gas-phase reaction between SiH2Cl2 and SiH2 yielding the insertion product SiH2ClSiH2Cl
functional: CCSD(T)//ωB97X-D3(BJ)
remark: the same calculation in ωB97M-V missed its lab check on activation energies
activation enthalpy at 298 K relative to the separated reactants on the singlet surface: -24.2 kJ mol⁻¹

zinc-blende GaAs (F-43m), Si on As's site, charge -1, atom: As with 4 Ga at 2.44 to 2.47 Å, 4.0 Å from the defect
functional: r2SCAN ΔSCF
remark: such values missed their lab check; one k-point can split like atoms by about 0.3 eV
ΔE_B(As 3d) relative to the perfect crystal: -0.28 eV
initial-state term of ΔE_B(As 3d) (defective minus perfect crystal): -0.27 eV
final-state contribution to the As 3d core-level shift relative to the perfect crystal: -0.01 eV

aqueous-phase Si–N bond breaking by NH3 in silicon nitride modeled by the Si(OH)3-N(SiH3)2 cluster, microsolvated by 3 extra waters, 1 mol/L etchant, associative route
functional: LC-ωPBE-D3(BJ)/SMD//B3LYP-D4
remark: this method missed its lab check; in ωB97M-V/SMD it lies below a neighboring minimum, so is no barrier from that side
ΔG(isolated reactants → transition state 2) for cleavage of the Si–N bond at 25 °C: 89.3 kJ mol⁻¹

InTaSe2 (P-6m2), r2SCAN structure
functional: r2SCAN + Boltzmann transport with a constant mean free path
remark: not checked against measurements; the lattice has imaginary phonons at 295 K in one or more functionals
Δρ_⊥/ρ_0 (orbital, averaged over three axes, Bλ = 100 T·nm): 1.1 %
Δρ_⊥/ρ_0 (orbital, averaged over three axes, Bλ = 1000 T·nm): 35 %
ordinary (orbital) longitudinal magnetoresistance averaged over three axes at a field–mean-free-path product of 100 T nm: 0.37 %
ordinary (orbital) longitudinal magnetoresistance averaged over three axes at a field–mean-free-path product of 1000 T nm: 6.8 %

CHCHC(CC)CHCHCC on Ru(0001)
functional: optB88-vdW//rev-vdW-DF2
remark: the same calculation in rev-vdW-DF2 missed its lab check
formation energy w.r.t. CH4(g) + H2(g): 9.94 eV

gas-phase reaction SiMe3(nBu) → SiHMe3 + C4H8, C4H8: 1-butene
functional: PBE0-D3(BJ)
remark: not checked against measurements
reaction enthalpy ΔH_r at T = 298 K: 130.6 kJ mol⁻¹
entropy of reaction at 298 K and 1 bar: 163 J/(mol K)

Cu2O(100) with 5.6×10¹⁴ cm⁻² bridging OH (copper native oxide model), reaction O-[C4H12NSi]* + HfCl4 → O-HfCl3* + [C4H12NSi]Cl at a full inhibitor layer of bis(dimethylamino)dimethylsilane (bound by SiMe2(NMe2)2 + H* → SiC4H12N* + C2H7N; 1.4 per nm²), 1.43 nm² supercell
functional: rev-vdW-DF2//r2SCAN+rVV10
remark: not checked against measurements
transition-state level, with the zero of energy at the separated reactants: 0.69 eV
ΔE‡ (from the adsorbed state): 1.91 eV
reaction energy with the products still adsorbed, referenced to the separated reactants: -0.79 eV
E(separated products) − E(separated reactants): -0.12 eV

loss of one H atom from surface-bound Ta(CH3CH(CH2)CH3)I4 yielding Ta(CH3C(CH2)CH3)I4 and H adsorbates on aluminum-terminated Al3Ta(110)
functional: RPBE//rev-vdW-DF2
remark: this method puts whole depositions too far uphill
reaction energy for separately adsorbed reactants and products: 0.82 eV